{"compound": "a 4-atom Fe cluster on Rh(111)", "system": "lowest heaped or upright form", "method": "PBEsol", "shortest Fe-Fe distance in the cluster [Å]": 2.26, "min. distance to a surface rhodium atom [Å]": 2.44, "Bader charge transfer from the cluster to the support (positive when the cluster loses electrons) [e]": 1.05, "sum of the Hirshfeld spin moments of the cluster atoms [μB]": 12.0, "adhesion energy from a single-point free-cluster reference at the supported geometry (positive if bound) [eV]": 9.37}